Calculated properties

| Compound | System | Method | Remark | Mean reaction energy (from zero up to this coverage) [eV] | Mean reaction energy (from 6.4 per nm² up to this coverage) [eV] |
|---|---|---|---|---|---|
| Si(110) with a full top-site H termination (one H per top Si atom) after adsorbing 9.6 H per nm² | reaction 1/2 H2(g) → H(surface), 1.25 nm² cell | r2SCAN+rVV10 | this method missed its lab check on metals; a rebuilt layer, which a real surface needn't reach | 0.09 | 0.16 |